triclinic ordered PbSn$_2$ZnSe$_{0.5}$S$_{3.5}$ (P1) | DFT-PBEsol | ΔH$_f$ -0.51 eV per atom
monoclinic PdV$_2$S$_2$Se$_4$ (C2/m), two-dimensional crystal, 1 layer | rVV10 | ΔH$_f$ -0.48 eV per atom
monoclinic Ti$_3$Nb$_2$Ru$_5$ (P2/m) | optB88-vdW (remark: doubtful: it includes the strain energy of another functional's geometry) | ΔH$_f$ -0.55 eV per atom
monoclinic Sc$_2$Pd$_2$Pt$_2$Zn$_3$ (Cm) | DFT-PBEsol | ΔH$_f$ -0.80 eV per atom
rhombohedral PdRhSe$_3$ (R$\bar{3}$) | hybrid DFT (HSE06) (remark: doubtful: it includes the strain energy of another functional's geometry) | ΔH$_f$ -0.43 eV per atom
rhombohedral YAgAl$_4$Ge$_2$ (R$\bar{3}$m) | hybrid DFT (HSE06) (remark: doubtful: it includes the strain energy of another functional's geometry) | ΔH$_f$ -0.31 eV per atom
Cd4SiGe3P4As4 (P1) | DFT-PBEsol | ΔH$_f$ -0.09 eV per atom
orthorhombic La$_3$NiSi$_3$ (Imm2) | r²SCAN+rVV10 | ΔH$_f$ -0.78 eV per atom
monoclinic BaMgAu$_2$Cd (C2) | DFT (LDA) (remark: doubtful: it includes the strain energy of another functional's geometry) | ΔH$_f$ -0.53 eV per atom
SnSCNF (Pnma) | r²SCAN+rVV10 | ΔH$_f$ -0.71 eV per atom
rhombohedral Sc$_3$ZnN (R$\bar{3}$c) | r²SCAN+D3(BJ) (remark: doubtful: it includes the strain energy of another functional's geometry) | ΔH$_f$ -1.16 eV per atom
Ca3Ag2Ge4 (C2/m) | DFT-PBEsol | ΔH$_f$ -0.50 eV per atom
tetragonal Sc$_5$Sb$_4$S (I4/mmm) | PET-OMAD-S (machine-learned potential) | ΔH$_f$ -1.16 eV per atom
monoclinic NbSnSe$_4$ (C2/m), two-dimensional crystal, 1 layer | SevenNet-0 (machine-learned potential) (remark: doubtful: it includes the strain energy of another functional's geometry) | ΔH$_f$ -0.59 eV per atom
HgGeO3 (R-3c) | DFT (r2SCAN) | ΔH$_f$ -1.13 eV per atom
orthorhombic Ta$_3$TeS (Cmcm) | rev-vdW-DF2 | ΔH$_f$ -0.48 eV per atom
In5P4As (I-4) | DFT-PBEsol | ΔH$_f$ -0.22 eV per atom
triclinic Al$_4$Ga$_2$AsP$_5$ (P1) | DFT (r2SCAN) | ΔH$_f$ -0.64 eV per atom
CrIr2Zn (P4/mmm) | DFT-PBEsol | ΔH$_f$ -0.22 eV per atom
tetragonal BaPd$_2$SnSb (P4/nmm) | hybrid DFT (HSE06) (remark: doubtful: it includes the strain energy of another functional's geometry) | ΔH$_f$ -0.92 eV per atom
monoclinic CdHgZnS$_3$ (P2$_1$) | hybrid DFT (HSE06) | ΔH$_f$ -0.66 eV per atom
orthorhombic NbFeGe (Pnma) | PET-OMat-S (machine-learned potential) | ΔH$_f$ -0.36 eV per atom
orthorhombic Mg$_2$AgF$_5$ (Cmcm) | hybrid DFT (HSE06) | ΔH$_f$ -3.01 eV per atom
rhombohedral HfTaVC$_2$ (R3m) | r²SCAN+D3(BJ)-ATM | ΔH$_f$ -0.69 eV per atom
tetragonal CoPt$_5$ (P4/mmm) | SevenNet-0 (machine-learned potential) | ΔH$_f$ 0.01 eV per atom
Ru2NiCuAl4 (I4mm) | hybrid DFT (HSE06) (remark: doubtful: it includes the strain energy of another functional's geometry) | ΔH$_f$ -0.72 eV per atom
orthorhombic Ag$_7$PdAl (Imm2) | DFT (LDA) (remark: doubtful: it includes the strain energy of another functional's geometry) | ΔH$_f$ -0.07 eV per atom
tetragonal Cs$_2$TaCl$_4$I$_2$ (I4/mmm) | DFT (r2SCAN) | ΔH$_f$ -1.71 eV per atom
CsKLi2TiSe4 (P2) | MACE-MPA-0 (machine-learned potential) | ΔH$_f$ -1.29 eV per atom
monoclinic Sr$_2$Li$_2$CuAgO$_4$ (C2) | DFT-PBEsol | ΔH$_f$ -1.69 eV per atom
Ga2Al2BAs5 (R3m) | WC (remark: doubtful: it includes the strain energy of another functional's geometry) | ΔH$_f$ -0.19 eV per atom
monoclinic Mg$_6$Se$_4$TeS (Cm) | DFT-PBEsol | ΔH$_f$ -1.17 eV per atom